Simulation summary

r²SCAN gives Ca₂Mg₃Cd [P6₃/mmc] a spectral extent of optical hyperbolicity of 0.00 eV and a ⟨ε2^inter⟩ (800–2500 nm) of 44.
r²SCAN predicts that IrPt₄Cu₃ [I4/mmm] has a spectral extent of optical hyperbolicity of 0.00 eV and a ⟨ε2^inter⟩ (800–2500 nm) of 77.